DFT results

We ran HSE06+BSE on PbB2ZrO6 in R-3 and found that its Eb (lowest direct exciton) is 0.825 eV, its lowest bright exciton energy is 4.799 eV and its index of refraction n at a wavelength of 589 nm accounting for electron-hole attraction is 2.088.
We ran r2SCAN+D3(BJ) on HfY2N in Immm and found that its electronic density of states near the Fermi level (within about 0.2 eV) is 0.682 states/eV per atom and its average electron speed at the Fermi level is 2.955 10⁵ m/s.
When GeSnO3 in R-3 is calculated with DFT-PBEsol (remark: without LO-TO splitting), the highest-frequency Γ mode without LO–TO splitting is 600 1/cm.
We ran DFT-PBEsol on Pd2SrSb in R-3m and found that its lowest optical phonon frequency at Γ (imaginary shown as negative) is 61.19 1/cm, its e-ph resistivity at room temperature (I ∥ ab) is 14.94 micro-ohm cm, its phonon-limited electrical resistivity ρc at room temperature is 174.6 micro-ohm cm, its total EPC strength λ is 0.396 and its electron mean free path λ (300 K) is 7.455 nm.
We ran HSE12s on CuAuScMg in F-43m and found that its calculated band gap Eg is 0.00 eV.
We ran HSE06+D3 on F in Fmmm (under 3 GPa) (remark: doubtful: two programs disagree under rVV10) and found that its average volume per atom is 12.5 Å³ per atom.
We ran WC on D03 AlFe3 (+2% biaxial strain parallel to (001)) and found that its electronic density of states near the Fermi level (within about 0.2 eV) is 0.948 states/eV per atom, its average electron speed at the Fermi level is 2.590 10⁵ m/s, its DOS spin polarization near EF is -45.47 % and its highest spin moment of any atom is 2.387 μ_B. Experiment gives unstrained AlFe3 (Fm-3m) an ordered moment of 1.46 μB (for Fe, Fe II site, average).
When Cu2Nb3 in I4/mmm is calculated with PET-OMat-S (machine-learned potential), the average volume per atom is 16.0 Å³ per atom.
We ran DFT-r2SCAN on CoNiGeSi3 in R3m (+0.8% uniaxial strain along [0001]) and found that its lattice parameter a is 3.806 angstrom, its c lattice constant is 18.96 angstrom, its crystallographic density Dx is 5.750 g/cm^3, its average nearest-neighbor distance is 2.309 angstrom, its minimum distance from Ni to its nearest neighbors is 2.349 angstrom and its longest Ni–X distance (X = first-shell neighbor) is 2.497 angstrom.
When VMo in P4/nmm (2 + 2 superlattice) is calculated with DFT-PBEsol, the resistivity ρ at 300 K is 6.0 micro-ohm cm.
When half-Heusler SnNiTi is calculated with DFT-HSE06, the calculated band gap Eg is 0.67 eV.
When AuKBaF6 in C2 is calculated with r2SCAN+D3(BJ), the calculated direct band gap is 2.095 eV.
When L10 PtV (+3% biaxial strain parallel to (100)) is calculated with PET-OMat-S (machine-learned potential), the E_strained − E_unstrained is 39.58 meV atom⁻¹ and the mean in-plane stress σ∥ (positive = tensile) is 13.81 GPa.
We ran MACE-MPA-0 (machine-learned potential) on GaPtBa in P4/nmm and found that its formation energy per atom is -0.69 eV atom⁻¹.
We ran DFT-PBEsol on SnGa3Ba2 in Pmm2 and found that its longitudinal wave velocity of the polycrystalline aggregate is 3.839 km/s, its transverse wave speed cT in a polycrystalline solid is 2.361 km/s and its Debye temperature derived from elastic moduli is 251.8 K.
We ran DFT-HSE06 on ordered Ba0.25Ca0.75Te in P4/mmm and found that its lowest optical phonon frequency at Γ (imaginary shown as negative) is 35.27 1/cm.
We ran HSE03 on ordered ZrSi0.5Ge0.5 in Pmn21 and found that its electronic density of states near the Fermi level (within about 0.4 eV) is 0.247 states/eV per atom and its energy relative to the composition-weighted average of ZrSi and ZrGe in their Pnma forms is 8.488 meV atom⁻¹.
When Si3Ge7 in R3m (-2% biaxial strain in the (0001) plane) is calculated with GFN1-xTB (tight binding), the average volume per atom is 22.9 Å³ per atom.
When WScMg2S3O3 in P1 is calculated with DFT-r2SCAN, the average volume per atom is 15.8 Å³ per atom.
We ran DFT-r2SCAN on GaPS3Se in P1 and found that its average volume per atom is 23.9 Å³ per atom.
When Au2SrSiSSe3 in P1 is calculated with DFT-r2SCAN, the lowest optical phonon frequency at Γ (imaginary shown as negative) is 28.03 1/cm.
When SnCdLi2S4 in I-42m is calculated with DFT-r2SCAN, the electron effective mass m* is 0.27 mₑ.
When Ir2Zr2La in I4/mmm (under 3 GPa) is calculated with PET-MAD-S 1.6 (machine-learned potential) (remark: without LO-TO splitting), the highest-frequency Γ mode without LO–TO splitting is 230 1/cm.
When Be3Hg2S4Se in R3m is calculated with PET-OMat-S (machine-learned potential), the lowest optical phonon frequency at Γ (imaginary shown as negative) is 11.14 1/cm.
We ran PET-OMat-S (machine-learned potential) on In2Cu in I4/mcm (at the lattice parameters of AuIn2) (remark: doubtful: it relaxed to a cell whose proportions differ from the given one's by over 8%) and found that its lowest optical phonon frequency at Γ (imaginary shown as negative) is -40.27 1/cm.
When SnMnF6 in P-1 (at the lattice parameters of CuSnF6) is calculated with PBEsol+DMFT, the maximum long-time d-shell magnetic moment in the paramagnetic phase is 4.916 μ_B and the max. instantaneous d moment is 4.924 μ_B.
We ran HSE03 on GaFe3Si2 in P6/mmm and found that its average volume per atom is 14.1 Å³ per atom.
We ran MS2 on Ga3Rh2Y in P6/mmm (remark: doubtful: it includes the strain energy of another functional's geometry) and found that its formation energy per atom is -0.79 eV atom⁻¹.
When Hg4CdMg2S7 in R3m ((0001) biaxial strain, ε∥ = +1.5%, ε⊥ = 0) is calculated with DFT-PBEsol, the lowest optical phonon frequency at Γ (imaginary shown as negative) is 17.65 1/cm.
When ZnCuAuTi in F-43m is calculated with DFT-HSE06, the electronic density of states near the Fermi level (within about 0.2 eV) is 0.314 states/eV per atom, the average electron speed at the Fermi level is 5.045 10⁵ m/s, the Voigt–Reuss–Hill shear modulus is 41.64 GPa, the modulus of elasticity (Hill average) is 113.8 GPa, the C11 is 158.6 GPa and the C12 is 133.8 GPa.
We ran rVV10 on Re3SnS6Se2 in P3m1 and found that its C33 is 55.84 GPa, its C44 is 8.69 GPa and its ν (Hill average) is 0.377.
We ran PET-OMat-S (machine-learned potential) on NiNb in P4/mmm and found that its average volume per atom is 14.4 Å³ per atom.